First-principles data

Calculations on an O atom (bonded to 1 In and 2 Ga; 2.89 Å from the defect) at an O vacancy holding one H (charge -1; as H on metal; the missing O was bonded to 3 In and 1 Ga; nearest metals Ga at 1.5 Å, In at 2.4 Å, In at 2.4 Å, In at 2.5 Å and Ga at 3.6 Å) in amorphous In-Ga oxide (In:Ga = 1:1) with r2SCAN meta-GGA (remark: such values missed their lab check; a learned potential made the glass; it may ionize in a larger cell; metals trap two of the electrons, and in HSE06 such forms are almost never as stable as charge +1) yield a ¹⁷O quadrupole coupling constant (C_Q) of 4.58 MHz and an asymmetry parameter η of the electric field gradient tensor of 0.54. Calculations on Te-site Cl (Cl$_{\mathrm{Te}}$) in sphalerite-type cadmium telluride with HSE06 + a hydrogenic model with r²SCAN's band mass (remark: spin-orbit coupling matters here, and is left out; this method missed its lab check) yield a (1+/0) CTL above the VBM of 1.56 eV and a (1+/0) CTL below the CBM of 0.01 eV. When CdTe (F-43m) is measured, the defect level below the conduction band is 27 meV (for Cl, donor, halogen on Te site, electron trap depth, transient EBC). When CdTe (zinc blende, F-43m) is measured, the defect level below the conduction band is 0.014 eV (for Cl, donor, Cl on Te site, charge state +). With ωB97X-D3(BJ), we obtain for the gas-phase protolysis TiCp(OH)Cl2 + H2O → TiCp(OH)2Cl + HCl a Ti–Cl interatomic distance for the bond that reacts in the first reactant of 2.23 Å, a MBO(Ti–Cl) for the reacting bond in the first reactant of 1.09, a Hirshfeld charge of Ti in the first reactant of 0.41 e, an internuclear distance of the reacting H–O bond in the second reactant of 0.96 Å and a Mayer's bond order for the reacting hydrogen-oxygen bond in the second-listed reactant of 1.00. With HSE06 hybrid DFT, we obtain for Hf-site Ga near the a-HfO$_2$/a-InGaZn$_4$O$_7$ interface (distance to interface 1 = 1.0 Å, in a-HfO$_2$, O coordination number 7) (remark: one site in one model; a metastable level; includes a wider rearrangement of the stack; involves a charge at which the stack's own anions bond to each other; not converged with the cell's size; this method missed its lab check; includes rebonding) a ΔQ (+1/0) of 22.5 amu^½ Å. With G0W0@ωB97X-D3(BJ)//ωB97X-D3(BJ), we obtain for gaseous TeOF4 (name: tetrafluorooxotellurium) (remark: not checked against measurements) a binding energy of occupied level 8, counted from the highest, with levels of like energy grouped of 18.5 eV, a binding energy of occupied level 9, counted from the highest, with levels of like energy grouped of 19.6 eV, a binding energy of occupied level 10, counted from the highest, with levels of like energy grouped of 23.3 eV, a binding energy of occupied level 11, counted from the highest, with levels of like energy grouped of 31.0 eV, a binding energy of occupied level 12, counted from the highest, with levels of like energy grouped of 37.9 eV and a binding energy of occupied level 13, counted from the highest, with levels of like energy grouped of 38.8 eV. With LAK ΔSCF on r²SCAN geometries, we obtain for an O atom (neighbours Ga at 1.83 Å (which has 4 O), Ga at 1.94 Å (5 O), Ga at 1.95 Å (4 O); 2.88 Å from the defect) at interstitial H (charge -1; as H on metal; nearest metals Ga at 1.6 Å, Zn at 2.5 Å, Zn at 3.0 Å, Zn at 3.1 Å and Zn at 3.2 Å) in amorphous Ga-Zn oxide (Ga:Zn = 2:1) (remark: not checked against measurements; a learned potential made the glass; usually not the lowest form at this charge; without the cell's charged background, about 0.2 eV higher per unit of positive charge) an E$_B$(O 1s) − ⟨E$_B$(O 1s, defect-free film)⟩ of -0.49 eV. With r²SCAN+rVV10, we obtain for a shorted capacitor of wurtzite Al0.67Sc0.33N (0001) between Al(111) electrodes (8 cation planes thick, ordered alloy with zigzag chains of the rarer cation, fcc Al strained to fit the film, abrupt single-domain model, polarized from bottom to top, with one N vacancy in the layer of cation plane 4 from the bottom, one per 55 Å², neutral cell, planes counted from the interface that the polarization points away from) (remark: not checked against measurements; an electrode reconstructed) a defect-induced band shift in cation layer 7 with respect to the Fermi level of -0.19 eV and a defect-induced band shift in cation layer 8 with respect to the Fermi level of -0.04 eV. With RPBE//rev-vdW-DF2, we obtain for adsorbed SiH$_3$SiHSiH$_3$ on the Ni-terminated δ-phase Ni$_2$Si(100) slab (lattice parameters b < a < c) with a preadsorbed PF$_3$ coverage of 2.9 nm⁻² (surface cell area 1.05 nm²) (remark: the same calculation in rev-vdW-DF2 missed its lab check on clean surfaces; the layer rearranges into a higher form than its reference, and a lower one may exist; an adsorbate has partly split; a bond is so stretched that an adsorbate may be little more than its pieces; an adsorbed state may be short-lived) a shift in adsorption energy vs. the clean surface (positive if weaker) of 1.40 eV. Calculations on a surface Zn atom (bonded to 3 F and O, and to O of the adsorbate; 1.2 Å below the adsorbate-free surface's top heavy atom) beside intact adsorbed HCOOH on fluorinated w-ZnO(10$\bar{1}$0), 11.9 F nm⁻² (adsorbed at a surface density of 0.75 × 10¹⁴ per cm²) with PBEsol ΔSCF on r²SCAN+rVV10 geometries (remark: its lab check passed, but had no case like this; the surface is metastable, as it has a lower form; its calibration, in a metal, may not carry over; at best metastable, as a reacted form is lower) yield a binding energy E$_b$ of the zinc 2p3/2 level with respect to the vacuum level of the surface without adsorbates (calibrated to one measured line) of 1028.07 eV. Calculations on (100) cleavage with In replacing Mo atoms at the fracture plane in Mo (molybdenum) (#229) (In coverage 2.52 atoms nm⁻² or 1 per 4 primitive 1×1 cells, no net cell charge, cleavage through a 1.58 Å interlayer gap, In on the relaxed free surface after separation) with r2SCAN meta-GGA (remark: r2SCAN probably overstates the clean faces' magnetism) yield a work function Φ (of the face with In) of 3.99 eV. With r2SCAN meta-GGA, we obtain for P on Si's site next to interstitial H in HfSiO4 (I41/amd) (charge 0) a 3-atom average of the O net atomic charge (Bader) at 1.7 Å from the defect center of -1.43 e, a net Bader charge of one oxygen atom located 2.4 Å from the centre of the defect of -1.43 e, a net Bader charge of one oxygen atom located 2.6 Å from the centre of the defect of -1.47 e, a net Bader charge of one silicon atom located 2.7 Å from the centre of the defect of 3.18 e, a net Bader charge of one hafnium atom located 2.8 Å from the centre of the defect of 2.73 e and a 2-atom average of the O net atomic charge (Bader) at 2.8 Å from the defect center of -1.48 e. Calculations on the formation of CoHBr(CO)$_3$ from Co(CO)$_3$ and HBr by gas-phase oxidative addition with CCSD(T)//ωB97X-D3(BJ) (remark: the same calculation in ωB97M-V missed its lab check on transition metals' reaction enthalpies; a large T1 diagnostic; the path may end in a higher isomer of the product) yield a 298 K reaction enthalpy of -102.3 kJ/mol. With PBEsol ΔSCF on r²SCAN+rVV10 geometries, we obtain for a Zr atom (in C11H24N3Zr; bonded to 3 N and 5 C, and to O of the surface) of reacted ZrCp(NMe2)3 (turned into C11H24N3Zr (with H from the slab, on O)) on amorphous Al$_2$O$_3$ with 7.2 OH groups/nm² (adsorbed at a surface density of 0.45 × 10¹⁴ per cm²) (remark: its lab check passed, but had no case like this; one small patch, and a learned potential made the glass; the surface is metastable, as it has a lower form; its calibration, in a metal, may not carry over; other products may be lower; less sure for a transition metal in a compound) a binding energy E$_b$ of the zirconium 3d5/2 level with respect to the vacuum level of the surface without adsorbates (calibrated to one measured line) of 185.97 eV. With optB88-vdW//rev-vdW-DF2, we obtain for the reaction NbBr5* + H* → NbBr4* + HBr* on Si-terminated NbSi2(10-12) precovered with 9.8 H per nm² (1.53 nm² cell) (remark: the same calculation in rev-vdW-DF2 missed its lab check on clean surfaces' barriers; the surface itself rearranges; the layer rearranges into a higher form than its reference, and a lower one may exist; it may split as it lands; the barrier may be too high, as the path starts above the reactants' lowest state; the saddle has no imaginary mode on a rigid slab) a barrier height from the separately adsorbed reactants of 1.69 eV. Calculations on a Zn atom (bonded to 4 O at 1.93 to 2.09 Å) in amorphous Ga-Zn oxide (Ga:Zn = 1:2) (defect-free, quenched sample 5) with r2SCAN meta-GGA (remark: such values missed their lab check; a learned potential made the glass) yield a ⁶⁷Zn quadrupole coupling C_Q (eQV_zz/h) of -23.3 MHz and an asymmetry parameter η of the electric field gradient tensor of 0.47. Calculations on one Zr atom on free-standing monolayer 1H-TaS2 with O in place of one S of the upper face (where it lands from above) with rev-vdW-DF2 (remark: the same calculation in r2SCAN+rVV10 missed its lab check) yield a z − z$_{mid}$, with z$_{mid}$ the mid-plane of the sheet of 2.30 Å. Calculations on a 2-atom W cluster on bare IrO2(110) (lowest form found, unreacted with the surface) with r²SCAN+rVV10 (remark: this method missed its lab check; the thin slab distorts) yield a formation energy per atom relative to the bulk metal of 1.04 eV and an average binding energy per atom of the supported cluster, free-atom reference (positive = bound) of 7.32 eV. With r2SCAN meta-GGA, we obtain for the complex formed by O-site N and O-site N (N$_{\mathrm{O}}$–N$_{\mathrm{O}}$) in monoclinic zirconium oxide (#14) (charge +1, at a 3-fold site of O, C1 symmetry, atom: the other of the defect's two N, with 1 N and 2 Zr as neighbours) an on-site IFC along the stiffest principal axis (rest of the lattice fixed) of 37.0 eV/Å², an on-site force constant along the intermediate principal axis (all other atoms fixed) of 16.3 eV/Å² and a self-force constant along the softest principal axis with the rest of the lattice frozen of 5.43 eV/Å². With HSE06 at r²SCAN's lattice, we obtain for Si on Hf's site next to a vacancy of O in HfO2 (Pca21) (charge +1, at a 4-fold site of O, C1 symmetry) a mean Si–O distance (defect Si to 3 O neighbours) of 1.759 Å. With r²SCAN+rVV10 + transition-state theory with a kT/h prefactor, we obtain for a missing O atom near the SiO$_2$-on-4H-SiC interface on the polar faces (model 4) (5.1 Å into the amorphous SiO2 from interface 1, the Si face, (0001), of 4H-SiC against SiO2, total charge 0, reaction: Si-Si + a free H atom → Si• + H-Si, or a bridge of H) (remark: one path at one site in one model; may include a change elsewhere in the stack; not checked against measurements) a log10 of the ZPE-corrected reverse rate constant in s⁻¹ at 125 °C of -14.3 and a log10 of the ZPE-corrected reverse rate constant in s⁻¹ at 400 °C of -3.0. Calculations on the band of the Si-O stretch of OH bonded to Si (mixed with the bend of OH bonded to Si; motion of the slab's own bonds; the higher in wavenumber of 2 such; one mode per cell) at the reacting site after the step O-H* + SiMe3(OMe) → O-SiMe2(OMe)* + CH4 on amorphous SiO$_2$ with 4.1 OH/nm² (cell area 1.5 nm²) with GGA-PBEsol (remark: such values missed their lab check in r2SCAN+rVV10; one small patch, and a learned potential made the glass; the product may have lower forms) yield a harmonic normal-mode frequency of 992 cm-1. With r2SCAN meta-GGA, we obtain for a Ga atom (bonded to 4 O; 3.50 Å from the defect) at interstitial H (charge -1; as H on metal; nearest metals Zn at 1.6 Å, Zn at 1.9 Å, Zn at 2.7 Å, Ga at 2.9 Å and Zn at 3.3 Å) in amorphous In-Ga-Zn oxide (In:Ga:Zn = 1:3:6) (remark: such values missed their lab check; a learned potential made the glass; usually not the lowest form at this charge; includes a lasting rearrangement of the glass) a ⁷¹Ga quadrupole coupling constant (C_Q) of 16.8 MHz and an asymmetry parameter η of the electric field gradient tensor of 0.84. Calculations on gaseous LaCl3(thf) (name: trichloro(tetrahydrofuran)lanthanum) with PBE0-D3(BJ)//ωB97X-D3(BJ) (remark: not checked against measurements) yield an ionization energy without geometry relaxation of 10.01 eV, an IP_ad of 9.27 eV, an adiabatic electron affinity E$_{ea}$ of 0.57 eV and a vertical electron detachment energy of the anion of 1.14 eV. With HSE06 hybrid DFT, we obtain for interstitial H close to the a-SiO$_2$/($\bar{2}$01)-oriented β-Ga$_2$O$_3$ interface (5.2 Å into the β-Ga2O3 from interface 2, bonded to 1 O at charge +1, bonded to 2 Ga at charge -1) (remark: one site in one model; the H stays a proton, with its electrons on the stack's own atoms; this method missed its lab check) an isotropic Ga-69 hyperfine coupling constant of the atom with the largest spin density, charge state 0 of 2223.4 MHz.